{"compound": "tetragonal Li3AgH8N4", "space_group": "I-4, tetragonal", "method": "PET-MAD-S 1.6 (machine-learned potential)", "E_form [eV/atom]": -0.4}